[DFT (r2SCAN)] Mo2 Ta3 W1 (Amm2, No. 38), -2.25% uniaxial strain along [010]: calculated band gap = 0.00 eV
[PET-OMAD-S (machine-learned potential)] Ge2SnN4 (R3m): Hill shear modulus = 133.8 GPa, Hill Young's modulus E_H = 328.0 GPa, stiffness matrix element C11 = 409.4 GPa, stiffness matrix element C12 = 109.2 GPa, stiffness matrix element C13 = 83.24 GPa, stiffness matrix element C33 = 426.2 GPa
[rev-vdW-DF2] Mo7 Ta1 (C2/m, No. 12), at 8 GPa: density of states within about 0.2 eV of the Fermi energy = 0.558 states/eV per atom
[DFT (PBEsol)] tetragonal WSi2 (I4/mmm), -1.5% biaxial strain in the (001) plane, other dimensions held: mean nearest-neighbour distance = 2.582 Å, shortest W–neighbor distance in the first coordination shell = 2.582 Å, first-shell W bond distance (max.) = 2.611 Å
[r²SCAN+rVV10] PbSiCTe (R3m), at 2 GPa (remark: doubtful: the gap is so narrow that the bands may be crossed or inverted): calculated minimum direct energy gap = 0.533 eV
[DFT (PBE)] Hg1 Mg1 Se1 Te1 (R3m, No. 160): average volume per atom = 32.4 Å^3/atom
[DFT (PBE)] Al2 As1 B1 N4 (Pm, No. 6), +0.75% biaxial strain in the (001) plane: CBM effective mass = 0.96 mₑ
[PBE+D3] perovskite KZnF3, +1% uniaxial strain along [001]: calculated minimum direct energy gap = 5.178 eV